DFT results

- CaGa2O4 (calcium gallate) (space group Pna21, #33), Bi dopant on a Ca site (Bi_Ca): the study of a defect in HSE06 (with r2SCAN's lattice and size correction) defect's deepest level by HSE06, from the nearer band edge 0.40 eV
- alpha-magnesium orthogermanate, Sb dopant on a Mg site (Sb_Mg): the study of a defect in HSE06 (with r2SCAN's lattice and size correction) defect's deepest level by HSE06, from the nearer band edge 2.46 eV